formula & space group & functional & result \\
\hline
SnNiFe(010) surface & Cmcm, #63 & DFT (r2SCAN) & surface energy 1.25 J/m² \\
Bi3Sb2I5F10 & P-1, #2 & r²SCAN+D4 & density 6.21 g/cm³; energy above competing phases 44 meV/atom \\
SiSBr2 & C2/c, #15 & HSEsol & energy of formation -0.84 eV per atom \\
H7Si14C14O3 & R-3, #148 & DFT (r2SCAN) & shear modulus 54 GPa; Young's modulus 128 GPa \\
SiOSe3 & P31, #144 & r²SCAN+rVV10 & volume 26.8 Å³ per atom \\
IrYLa2 & Pnma, #62 & DFT (r2SCAN) & largest atomic moment 0.05 μB; magnetisation 0.04 T; size of the spin polarisation at Fermi level 6 %; lead of parallel spins over the best other order 4 meV per magnetic atom \\
In4MgTe4 & R-3m, #166 & r²SCAN+rVV10 & energy of formation -0.47 eV per atom \\
Al3Pd2Sm(30-31) surface & P6/mmm, #191 & DFT (r2SCAN) & surface energy 1.58 J/m² \\
Ca20Si8O42C3 & P1, #1 & DFT (r2SCAN) & volume 13.3 Å³ per atom \\
HgLiBO3 & C2/c, #15 & DFT (r2SCAN) & net moment 0.00 μB per atom \\
Cu4HfLi & F-43m, #216 & DFT (r2SCAN) & energy of formation -0.09 eV per atom \\
Nb4Al4Sr7NaO24 & P-43m, #215 & DFT (r2SCAN) & density 5.30 g/cm³; energy above competing phases 23 meV/atom; cohesive energy 6.22 eV/atom; states at Fermi level 0.31 per eV per atom \\